| Compound | Symmetry | Case | Theory | Surface energy [J/m2] |
|---|---|---|---|---|
| (110) cubic LiPdAgIn surface | F4̄3m, cubic | 6.8 Å film | PBEsol | 1.1 |
| (110) cubic HgTe surface | F4̄3m, cubic | 11.5 Å film | Stillinger-Weber (force field) | 0.4 |